Computed values

cubic TaFeIrGa (F-43m, No. 216) by DFT-r2SCAN => real permittivity ε′ at 633 nm 14, imaginary permittivity ε″ at 633 nm 18
hexagonal Ba3AsP2 (P-62m, No. 189) by r2SCAN + spin-orbit coupling => valence-band spin splitting 0.00 meV, conduction band spin-splitting energy 0.00 meV
C14H10BrNO2 (Cc) by r2SCAN+rVV10 shifted to the HSE06 gap => refractive index in the long-wavelength limit 1.79, optical permittivity ε_opt 3.20, real refractive index (589 nm) 1.84, long-wavelength refractive-index anisotropy 0.258, optical birefringence at 589 nm 0.291, Abbe number Vd 22
triclinic HgZn2PuO6 (P1, No. 1) by DFT-r2SCAN => E_f -1.72 eV atom⁻¹
YPd4Pt (C2/m) by DFT-r2SCAN => average net Bader charge per Y atom 1.75 e, average net Bader charge per Pd atom -0.30 e, average net Bader charge per Pt atom -0.56 e
orthorhombic VRh2Ir (Cmcm, No. 63) by DFT-r2SCAN => electric field gradient Vzz at V -1.60 ×10²¹ V/m², electric field gradient asymmetry η at the vanadium nucleus 0.17, magnitude of the V quadrupole coupling constant 2.01 MHz, highest nuclear quadrupole resonance frequency of vanadium 0.429 MHz, electric field gradient Vzz at Rh -2.59 ×10²¹ V/m², electric field gradient asymmetry η at the rhodium nucleus 0.93
Cs3Cu2Cl5 (Pnma) by r2SCAN+rVV10 shifted to the HSE06 gap => direct absorption onset at α = 1 μm⁻¹ 4.56 eV, calculated absorption onset relative to the band gap 0.32 eV, direct absorption onset at α = 10 μm⁻¹ 5.61 eV, α at 589 nm (direct transitions only) 0.00 per μm, ideal solar cell efficiency for a 0.5 μm thick absorber with direct absorption only 0.0 %
orthorhombic LaRhIn4 (Cmcm, No. 63) by DFT-r2SCAN => average net Bader charge per La atom 1.41 e, average net Bader charge per Rh atom -1.12 e, average net Bader charge per In atom -0.07 e
tetragonal Rh9PdPt2 (P4/mmm, No. 123) by DFT-r2SCAN => DOS(EF) 1.46 per eV per atom
cubic Ni3B7O13Cl (F-43c, No. 219) by r2SCAN+U => calculated smallest direct gap 3.42 eV
Ba5Pd2Au (I4/mcm) by DFT-r2SCAN => Ba 5d partial density of states at the Fermi level per eV per Ba atom 0.71, Pd 4d partial density of states at the Fermi level per eV per Pd atom 0.081, Au 5d partial density of states at the Fermi level per eV per Au atom 0.042
cubic NaLi4Cu3F12 (Im-3, No. 204) by DFT-r2SCAN => free-carrier plasma energy without interband screening 0.15 eV, interband threshold energy Eib 2.64 eV, solar absorptance of an opaque sample 92 %, visible light transmittance of a 10 nm film 94 %, mean imaginary part of the interband dielectric function from 800 to 2500 nm 0.15
monoclinic La4GeTeSe2 (P2/m, No. 10) by r2SCAN+rVV10 => occupied Ge 4p band center relative to the Fermi level -1.46 eV, electron occupation of the 5s subshell per tellurium atom 1.5, occupied Te 5s band center relative to the Fermi level -12.06 eV, electron occupation of the 5p subshell per tellurium atom 4.3, occupied Te 5p band center relative to the Fermi level -3.78 eV, electron occupation of the 4p subshell per selenium atom 4.5
cubic BaSr3Te4 (Pm-3m, No. 221) by r2SCAN+rVV10 => distance to the convex hull 20 meV atom⁻¹, cohesive energy (E_coh) 4.30 eV atom⁻¹, mass density 4.88 g cm⁻³, formation enthalpy with spin-orbit coupling -2.031 eV atom⁻¹
orthorhombic TmCoGe (Pnma, No. 62) by DFT-r2SCAN => worst-axis ρ0λ 56.8 ×10⁻¹⁶ Ω m²
tetragonal Ta5W4Cu (P4/mmm, No. 123) by DFT-r2SCAN => free-carrier plasma energy without interband screening 5.04 eV, smallest principal Drude plasma energy ħω_p 3.83 eV, lowest plasmon energy 23.19 eV, Q_LSP (−ε′/ε″) at 633 nm 0.09, solar absorptance of an opaque sample 37 %, visible light transmittance of a 10 nm film 24 %
orthorhombic TiV6W5 (Immm, No. 71) by DFT-r2SCAN => spontaneous magnetization 0.063 T, degree of spin polarisation at the Fermi energy 7 %
C8H10N8O2 (P21/c) by r2SCAN+rVV10 => electron occupation of the 2p subshell per carbon atom 2.7, occupied C 2p band center relative to the valence band maximum -4.77 eV, electron occupation of the 1s subshell per hydrogen atom 0.5, occupied H 1s band center relative to the valence band maximum -6.43 eV, electron occupation of the 2p subshell per oxygen atom 5.1, occupied O 2p band center relative to the valence band maximum -3.62 eV
tetragonal LaTaN2S (P4mm, No. 99) by DFT-r2SCAN => average net Bader charge per La atom 1.93 e, average net Bader charge per Ta atom 2.51 e, average net Bader charge per N atom -1.61 e, average net Bader charge per S atom -1.23 e
orthorhombic NaLaGa4S8 (Fddd, No. 70) by DFT-r2SCAN => average volume per atom 22.8 Å3/atom
monoclinic ScV2O6 (Cm, No. 8) by DFT-HSE06 => calculated Eg 1.99 eV
Y12Ni6Ag (Im-3) by DFT-r2SCAN => elastic stiffness constant C11 82.9 GPa, elastic stiffness constant C12 41.7 GPa, elastic stiffness constant C44 22.2 GPa
orthorhombic Fe2AsP (Pmc21, No. 26) by DFT-r2SCAN => average volume per atom 12.7 Å3/atom
orthorhombic MoAl6 (Cmcm, No. 63) by DFT-r2SCAN => electric field gradient Vzz at Mo -2.20 ×10²¹ V/m², electric field gradient asymmetry η at the molybdenum nucleus 0.54, magnitude of the Mo quadrupole coupling constant 1.17 MHz, highest nuclear quadrupole resonance frequency of molybdenum 0.334 MHz